| Formula | Symmetry | Case | Method | Remark | Binding energy of the solute–vacancy pair (positive values mean binding) [eV] |
|---|---|---|---|---|---|
| Al1 Os1 | Pm-3m | vacancy-assisted Y migration, replacing osmium, with an osmium-site vacancy as its partner | optB86b-vdW on r2SCAN geometries | not checked against measurements | 0.15 |
| Ti3SiC2 (titanium silicon carbide) | P6_3/mmc | vacancy-assisted Zn migration, replacing silicon, with a silicon-site vacancy as its partner | RPBE on r2SCAN geometries | not checked against measurements | -0.02 |